First-principles data

Compound	Space group	Case	Functional	Remark	Result	experiment
cubic rocksalt (B1) AlN with gallium and lutetium substituting 8.33% and 8.33% of the cations, respectively	-	stress-free, Al40Ga4Lu4N48 SQS supercell, one configuration	r²SCAN+rVV10	not checked against measurements	a-axis lattice constant 4.128 Å	-
layered hexagonal polymorph of AlN (kept unbuckled) with yttrium on 16.7% of all metal sites and every other basal plane left dopant-free	-	no external stress, supercell composition Al40Y8N48	r²SCAN	not checked against measurements	a-axis lattice constant 3.414 Å; c-axis lattice constant 4.371 Å	-
layered hexagonal (held flat) ZnO with S on 2.08% of the anion sites	-	stress-free, Zn48O47S cell	r²SCAN	not checked against measurements	a-axis lattice constant 3.427 Å; c-axis lattice constant 4.509 Å	-
layered hexagonal AlN co-doped with 16.7 cat% Mg and 16.7 cat% Ti, held flat	-	Al32Mg8Ti8N48 SQS supercell, one configuration, coherent with wurtzite (0001) at +3% biaxial strain	r²SCAN+rVV10	not checked against measurements	a-axis lattice constant 3.281 Å; c-axis lattice constant 4.279 Å	-
8-formula-unit CaTiO3 perovskite supercell with 1 Zn substituted for Ti and 2 La for Ca	-	zero-stress geometry in P1, lowest-energy atomic arrangement found, axes chosen so that a_pc ≤ b_pc ≤ c_pc	PBEsol	not checked against measurements	a-axis lattice constant 3.831 Å; cell parameter along the b axis 3.845 Å; c lattice parameter 3.858 Å; unit-cell volume per formula unit (V/Z) 56.83 Å^3	-
zinc blende Al0.75Sc0.25N with Ca on 4.17% of the cation sites and Si on 4.17% of the cation sites	-	stress-free, one quasi-random Al32Sc12Si2Ca2N48 cell	LDA	not checked against measurements	a-axis lattice constant 4.482 Å	-
zinc blende AlN co-doped with 12.5% Zn and 12.5% Sn on the cation sites	-	stress-free, Al36Zn6Sn6N48 SQS supercell, one configuration	r²SCAN+rVV10	not checked against measurements	a-axis lattice constant 4.459 Å	-
wurtzite GaN with 4.17% Cr on the cation sublattice	-	stress-free, Ga46Cr2N48 SQS supercell, one configuration	r²SCAN+rVV10	not checked against measurements	a-axis lattice constant 3.184 Å; c-axis lattice constant 5.165 Å	-
Mo5Si3	I4/mcm, no. 140	structure type: W5Si3	r²SCAN	-	cell parameter a 9.641 Å; c lattice constant 4.894 Å	a = 9.643, c = 4.91 Å (D8m)
8-formula-unit BaTiO3 perovskite supercell with 3 La substituted for Ba and 3 Al for Ti	-	solid solution modeled by a single SQS, zero applied stress, Cm space group, a ≤ b ≤ c in pseudocubic notation	LDA	not checked against measurements	a-axis lattice constant 3.864 Å; cell parameter along the b axis 3.878 Å; c lattice parameter 3.878 Å; unit-cell volume per formula unit (V/Z) 58.11 Å^3; average M–X–M angle between connected octahedra 175.7 degrees	-
Ba-substituted perovskite SrTiO3 (4 Ba on Sr sites per 8 formula units)	-	one quasi-random cell, (111) film clamped to the lattice of SrRuO3, space group Cc, pseudocubic axes a ≤ b ≤ c	LDA	not checked against measurements; for one orientation of the dopants	a-axis lattice constant 3.883 Å; cell parameter along the b axis 3.883 Å; c lattice parameter 3.885 Å; unit-cell volume per formula unit (V/Z) 58.58 Å^3; average M–X–M angle between connected octahedra 177.0 degrees; greatest deviation of any interaxial angle from 90° 0.6 degrees	-
polar orthorhombic ZrO2 (space group Pca2_1) with 6.25% of the cations replaced by Sc and 3.12% by W	-	stress-free, Zr29Sc2WO64 SQS supercell, one configuration	LDA	not checked against measurements	a-axis lattice constant 5.205 Å; unit-cell edge b 5.004 Å; c-axis lattice constant 5.023 Å	-
zinc blende AlN co-doped with 12.5% Zn and 4.17% W on the cation sites	-	stress-free, Al40Zn6W2N48 SQS supercell, one configuration	r²SCAN	not checked against measurements	a-axis lattice constant 4.418 Å	-
rutile-type TiO2 with 1 Dy and 1 Ta substituted on the Ti sublattice per 16-formula-unit cell	-	most stable configuration found, cell and ions fully relaxed, Cm symmetry, ideal rutile axes (a ≤ b)	r²SCAN+rVV10	not checked against measurements; the rutile cell can't hold a distortion that may lower it	a-axis lattice constant 4.621 Å; cell parameter along the b axis 4.621 Å; c lattice parameter 2.997 Å; unit-cell volume per formula unit (V/Z) 32.00 Å^3; greatest deviation of any interaxial angle from 90° 0.4 degrees	-
nonpolar layered hexagonal AlN in which the layers are held flat, calcium substitutes for 12.5% of the cations and 4.17% of the nitrogen sites are left empty to compensate	-	stress-free, Al42Ca6N46 SQS supercell, one configuration	LDA	not checked against measurements	a-axis lattice constant 3.338 Å; c-axis lattice constant 4.226 Å	-
wurtzite ZnO with 8.33% Co on the cation sublattice	-	stress-free, Zn44Co4O48 SQS supercell, one configuration	LDA	not checked against measurements	a-axis lattice constant 3.184 Å; c-axis lattice constant 5.151 Å	-
cubic rocksalt (B1) AlN with indium and gadolinium substituting 8.33% and 8.33% of the cations, respectively	-	stress-free, Al40In4Gd4N48 SQS supercell, one configuration	LDA	not checked against measurements	a-axis lattice constant 4.178 Å	-
MoPt2-type WPt2	-	-	PBEsol	-	cell parameter a 2.7607 Å; unit-cell edge length b 3.9381 Å; c lattice constant 8.2623 Å	-
layered hexagonal (held flat) Al0.75Sc0.25N with O on 6.25% of the anion sites and compensating vacancies on 2.08% of the cation sites	-	clamped to the wurtzite phase's (0001) plane at -1% biaxial strain, one quasi-random Al35Sc12N45O3 cell	PBEsol	not checked against measurements	a-axis lattice constant 3.196 Å; c-axis lattice constant 4.497 Å	-
cubic rocksalt (B1) ZnO with sodium and scandium substituting 25% and 25% of the cations, respectively	-	stress-free, Zn24Na12Sc12O48 SQS supercell, one configuration	r²SCAN	not checked against measurements	a-axis lattice constant 4.388 Å	-
layered hexagonal (held flat) Al0.75Sc0.25N with Zr on 6.25% of the cation sites and compensating vacancies on 2.08% of the cation sites	-	clamped to the wurtzite phase's (0001) plane at +1% biaxial strain, one quasi-random Al32Sc12Zr3N48 cell	r²SCAN+rVV10	not checked against measurements	a-axis lattice constant 3.308 Å; c-axis lattice constant 4.457 Å	-
zinc blende GaN co-doped with 8.33% Sr and 8.33% Ge on the cation sites	-	stress-free, Ga40Sr4Ge4N48 SQS supercell, one configuration	r²SCAN+rVV10	not checked against measurements	a-axis lattice constant 4.567 Å	-
Ca-doped polar orthorhombic (Pca2_1) HfO2 with Ca on 3.12% of cation sites, compensating vacancies on 1.56% and uncompensated vacancies on 3.12% of the O sites	-	stress-free, Hf31CaO61 SQS supercell, one configuration	r²SCAN	not checked against measurements	a-axis lattice constant 5.250 Å; unit-cell edge b 5.028 Å; c-axis lattice constant 5.064 Å	-
rutile TiO2 with 4 Ti replaced by V, plus 1 Ti vacancy, per 16 formula units	-	most stable configuration found, cell and ions fully relaxed, C2 symmetry, ideal rutile axes (a ≤ b)	r²SCAN+rVV10	not checked against measurements	a-axis lattice constant 4.569 Å; cell parameter along the b axis 4.569 Å; c lattice parameter 2.934 Å; unit-cell volume per formula unit (V/Z) 30.62 Å^3; greatest deviation of any interaxial angle from 90° 0.2 degrees	-
polar orthorhombic (Pca21) Hf0.5Zr0.5O2 with La on 6.25% of the cation sites and H on 3.12% of the anion sites	-	stress-free, Hf15Zr15La2O62H2 SQS supercell, one configuration	PBEsol	not checked against measurements	a-axis lattice constant 5.265 Å; unit-cell edge b 5.064 Å; c-axis lattice constant 5.092 Å	-
rock salt AlN with Be on 8.33% of the cation sites and Ge on 8.33% of the cation sites	-	stress-free, one quasi-random Al40Be4Ge4N48 cell	PBEsol	not checked against measurements	a-axis lattice constant 4.044 Å	-
Ruddlesden-Popper Sr4Ti3O10 with 1 Ba for Sr in 2 formula units	-	stress-free, space group Amm2, the ideal Ruddlesden-Popper cell's axes a ≤ b	r²SCAN+rVV10	not checked against measurements	a-axis lattice constant 3.908 Å; cell parameter along the b axis 3.908 Å; c lattice parameter 28.160 Å; unit-cell volume per formula unit (V/Z) 215.08 Å^3; average M–X–M angle between connected octahedra 178.8 degrees	-
cubic rocksalt (B1) GaN with lithium and silicon substituting 12.5% and 25% of the cations, respectively	-	stress-free, Ga30Si12Li6N48 SQS supercell, one configuration	PBEsol	not checked against measurements	a-axis lattice constant 4.162 Å	-
layered hexagonal AlN co-doped with 16.7 cat% In and 16.7 cat% Gd, held flat	-	stress-free, Al32In8Gd8N48 SQS supercell, one configuration	PBEsol	not checked against measurements	a-axis lattice constant 3.487 Å; c-axis lattice constant 4.528 Å	-
rutile-type TiO2 with 1 Mg and 2 Sb substituted on the Ti sublattice per 16-formula-unit cell	-	most stable configuration found, cell and ions fully relaxed, Cm symmetry, ideal rutile axes (a ≤ b)	r²SCAN+rVV10	not checked against measurements; the rutile cell can't hold a distortion that may lower it; its symmetry isn't settled	a-axis lattice constant 4.604 Å; cell parameter along the b axis 4.604 Å; c lattice parameter 2.977 Å; unit-cell volume per formula unit (V/Z) 31.55 Å^3; greatest deviation of any interaxial angle from 90° 0.1 degrees	-
ZnO	P6_3mc, no. 186	wurtzite, at a fixed hydrostatic pressure of 8 GPa	RPBE	-	cell parameter a 3.255 Å; c lattice constant 5.246 Å	-
SiC	P6_3mc, no. 186	wurtzite phase	r²SCAN	-	cell parameter a 3.074 Å; c lattice constant 5.047 Å	-